AgTaO3 (space group F-43m) by DFT-r2SCAN => density ρ 7.92 g cm⁻³, decomposition energy (negative if stable) 50 meV atom⁻¹, atomisation energy per atom 6.05 eV/atom [expt.: AgTaO3 (perovskite type): density = 9.244 g/cm³ (X-ray cell volume)]
NiHfTa₂O₈ (space group Cmm2, no. 35) by DFT-PBE => density ρ 8.45 g cm⁻³, decomposition energy (negative if stable) 50 meV atom⁻¹, atomisation energy per atom 6.98 eV/atom